Simulation summary

interstitial O near the interface of SiO2 with the polar 4H-SiC faces, (0001) and (000-1), 4.6 Å into the 4H-SiC from interface 1, the Si face, (0001), of 4H-SiC against SiO2, bonded to 1 C + 1 Si at charge 0, bonded to 3 Si at charge -2
functional: TASK
remark: one site in one model; a metastable level in HSE06; a charge may be bound only by the small cell; the same calculation in HSE06 missed its lab check
Fermi level above the 4H-SiC VBM at which charge states -1 and -2 have equal formation energy: 1.94 eV